{"formula": "orthorhombic Ag1 Cu2 Sn1", "sg": "Pmmn", "case": "(100) face, 6.6 Å slab", "xc": "DFT (PBEsol)", "work function [eV]": 4.6}
{"formula": "hcp Fe", "sg": "P63/mmc", "case": "(10-10) surface, 12.8 Å film", "xc": "PET-OMAD-S (machine-learned potential)", "E_surf [J m⁻²]": 3.3, "observed": "Fe (Im-3m): mean surface energy = 2.17 J/m²"}
{"formula": "orthorhombic As2 Ga3 In1 Sb2", "sg": "Fmm2", "xc": "PET-MAD-S 1.6 (machine-learned potential)", "VRH shear modulus G [GPa]": 31.21, "aggregate Young's modulus Y (VRH) [GPa]": 78.31, "maximum zone-centre vibrational frequency of the computational cell [cm⁻¹]": 238.3, "ΔE_mix vs. P-4m2 In2AsSb and P-4m2 Ga2AsSb [meV per atom]": 10.68, "Hill-averaged Poisson ratio": 0.254, "hardness (Vickers, empirical estimate) [GPa]": 4.713}
{"formula": "monoclinic Al1 Cd2 Ga3 S8", "sg": "C2", "xc": "DFT (r2SCAN)", "atomic volume [Å3/atom]": 23}